Simulation summary

With r2SCAN, we obtain for the (114) surface of ZrTaRu2 [P4/mmm] a surface energy of 2.31 J/m2. Calculations on O at infinite dilution in TaTi7C8 [Fm-3m] with r2SCAN yield a heat of solution of O on C's site of -5.36 eV, a heat of solution of O on C's site at saturation of -0.07 eV and a change of volume by one atom of O on C's site of -0.4 Å³. Calculations on Y27SbN26 [Fm-3m] with r2SCANh yield a density of 5.86 g/cm³ and an energy above competing phases of 102 meV/atom. Calculations on P4O7S [P-1] with r2SCAN yield a density of 2.22 g/cm³, an energy above competing phases of 69 meV/atom and a cohesive energy of 4.73 eV/atom. With r2SCAN, we obtain for a (021)-oriented Ga2IrNi5 surface [Pbam] a surface energy of 2.04 J/m2. With r2SCAN, we obtain for a (001)-oriented Ru4U2Dy3 surface [C2/m] a surface energy of 1.38 J/m2. Calculations on MnCa2F6 [P42/mnm] with r2SCAN+U yield a density of 3.08 g/cm³ and an energy above competing phases of 60 meV/atom. Calculations on the (110) surface of Be8Cd8Si16As31P [P1] with r2SCAN yield a surface energy of 0.74 J/m2.